DFT results

rev-vdW-DF2//r2SCAN+rVV10 predicts that the reaction Mn* + 2 Cl* + CH3CN(g) → Mn vacancy + MnCl2(CH3CN)(g) at a top Mn atom (originally bonded to 5 Cl) on MnCl2(10-14) (1.58 nm² cell) (remark: not checked against measurements) has an energy of the overall reaction per atom removed of 1.51 eV.